crystal & space group & case & method & remark & average electron effective mass [m_0] & measured \\
\hline
aluminum indium phosphide Al3InP4 & P-43m, no. 215 & biaxially strained by +0.5% in the (001) plane & GGA-PBE & - & 0.46 & - \\
tin oxide SnO2 & Pccn, no. 56 & - & GGA-PBEsol & - & 0.17 & SnO2 (rutile, P42/mnm): electron mass = 0.24 m_e \\
Al4PAs3 & Pmm2, no. 25 & - & PBEsol+D3(BJ) & - & 0.29 & - \\
Ba3ZrTi2O9 & P4/mmm & +1.5% shear strain between [100] and [001] & r2SCAN meta-GGA & - & 0.71 & - \\
GaAlSb2 & P-4m2 & - & PBE+D3 & doubtful & 0.11 & - \\
HfSiC2 & R3m, no. 160 & (0001)-plane biaxial strain: +3%, cell clamped out of plane & GGA-PBEsol & doubtful & 0.90 & - \\
vacancy-ordered double perovskite Cs2SnCl6 & Fm-3m, no. 225 & biaxially strained by -1.2% in the (001) plane & vdW-DF-cx & - & 0.52 & - \\
scandium bismuth iron oxide ScBi2FeO6 & R3, no. 146 & biaxially strained by -2% in the (0001) plane & PBE+U & doubtful & 4.15 & - \\